In2HgBaP2 (R-3m, #166) (temperature: 300) was studied in Boltzmann equation in PET-MAD, on a structure that the potential relaxed and DFT didn't, where its relative coherence contribution to the lattice thermal conductivity at 300 K (BTE, machine-learned potential) equals 2 %, its τ_4ph⁻¹/τ_tot⁻¹ for heat-carrying phonons at T = 300 K (machine-learned potential, Boltzmann equation) equals 9 % and its phonon mean free path at which the normalized cumulative κ_L reaches 0.5 (BTE with an MLFF, T = 300 K) equals 47.8 nm.